DFT results

Q: What does r2SCAN give for the (100) surface of Sc6RuCo (space group I4/mmm) (6.7 Å film) (remark: doubtful)?
A: The surface energy is 1.47 J m-2.

Q: What does SOGGA give for the (101̄0) surface plane of hexagonal Zn₂BeSTe₂ (space group P6₃mc, No. 186) (thickness t = 3.5 Å)?
A: The surface energy is 0.29 J m-2.

Q: What does SevenNet-l3i5 (machine-learned potential) give for the (110) surface plane of cubic TlSm (space group Pm3̄m, No. 221) (thickness t = 8.2 Å)?
A: The surface energy is 0.52 J m-2.

Task: estimate the PBEsol result for the (10-10) surface of RuCo3 (space group P-3m1) (8.9 Å film).
Answer: surface energy 2.57 J m-2

Task: estimate the r2SCAN result for the (112̄0) surface plane of rhombohedral Mg₂SeTe (space group R3̄m, No. 166) (thickness t = 10.0 Å).
Answer: surface energy 0.65 J m-2

Task: estimate the r2SCAN result for the (001) surface of Cu2HfSSe2 (space group C2/m) (6.6 Å film).
Answer: surface energy 0.40 J m-2

Task: estimate the r2SCAN result for the (112̄0) surface plane of trigonal InNi₂PdSb (space group P3m1, No. 156) (thickness t = 6.3 Å).
Answer: surface energy 1.11 J m-2

Q: What does r2SCAN give for the (100) surface plane of orthorhombic Ga₃NPAs (space group Imm2, No. 44) (thickness t = 5.5 Å)?
A: The surface energy is 0.89 J m-2.

Task: estimate the PBEsol+D3(BJ) result for the (010) surface plane of monoclinic CuBSSe (space group Cc, No. 9) (thickness t = 3.6 Å) (remark: doubtful: it includes the strain energy of another functional's geometry).
Answer: surface energy 0.72 J m-2

Task: estimate the PET-OMAD-S (machine-learned potential) result for the (010) surface plane of monoclinic AlGa₃SeTe₅ (space group Cm, No. 8) (thickness t = 8.3 Å).
Answer: surface energy 0.29 J m-2

Q: What does r2SCAN+SOC give for the (112̄0) surface plane of hexagonal InTi₂N (space group P6₃/mmc, No. 194) (thickness t = 4.6 Å) (remark: doubtful: it includes the strain energy of another functional's geometry)?
A: The surface energy is 1.85 J m-2.

Q: What does PET-OMat-S (machine-learned potential) give for the (110) surface plane of tetragonal Rh₂YCa (space group P4/mmm, No. 123) (thickness t = 7.1 Å)?
A: The surface energy is 1.10 J m-2.

Q: What does r2SCAN give for the (110) surface of BaPdS2 (space group Cmcm) (11.3 Å film)?
A: The surface energy is 0.40 J m-2.

Task: estimate the HISS result for the (010) surface plane of orthorhombic CoScP (space group Pnma, No. 62) (thickness t = 9.3 Å) (remark: doubtful: it includes the strain energy of another functional's geometry).
Answer: surface energy 2.07 J m-2

Q: What does r2SCAN give for the (010) surface plane of monoclinic Pb₄O₂SBr₂ (space group C2/m, No. 12) (thickness t = 8.1 Å)?
A: The surface energy is 0.35 J m-2.

Task: estimate the r2SCAN result for the (100) surface plane of tetragonal MgCs₂Cl₄ (space group I4/mmm, No. 139) (thickness t = 10.1 Å).
Answer: surface energy 0.21 J m-2